First-principles data

Q: What does DFT-r2SCAN give for Ga₂MgCa₄ (space group R3̄m)?
A: The electrons per atom (filled shells, Ga 4s) is 1.6, the band centre from the Fermi level (filled shells, Ga 4s) is -5.61 eV, the electrons per atom (filled shells, Ga 4p) is 3.8 and the band centre from the Fermi level (filled shells, Ga 4p) is -0.93 eV.

Task: estimate the DFT-r2SCAN result for K3CePu2O9 (space group Cm).
Answer: nearest neighbours (Pu–O) 1.94 Å, nearest neighbours (Ce–O) 2.13 Å and nearest neighbours (K–O) 2.88 Å

Task: estimate the DFT-r2SCAN result for CrMo₄ (space group I4/m).
Answer: log moment slope with log volume 6.45 and hydrostatic bulk modulus 224 GPa

Task: estimate the DFT-r2SCAN result for Sn₂CoLa₈ (space group C2/m).
Answer: shear modulus 17.6 GPa, Young's modulus 46.3 GPa, Poisson ratio 0.32, density 6.85 g/cm³, hydrostatic bulk modulus 42.1 GPa and universal anisotropy index 0.54